First-principles data

We ran PBE0-D3(BJ) on the gas-phase reaction HfCp(NMe2)3 → Hf(NMe2)3 + Cp and found that its r_min(Hf–C), leaving ligand, reactant is 2.515 Å, its longest Hf–C distance to the leaving group in the reactant is 2.555 Å, its sum of Wiberg-Mayer bond orders to the leaving ligand is 1.02, its QTAIM charge of the leaving ligand in the reactant is -0.59 e and its electronic bond dissociation energy without fragment relaxation is 475 kJ/mol.